First-principles data

r²SCAN run on MoN4Sc3 in P2/c finished: shortest distance between two atoms = 2.146 Å
GGA-PBEsol run on AuCe2OP2 in C2/m finished: shortest distance between two atoms = 2.204 Å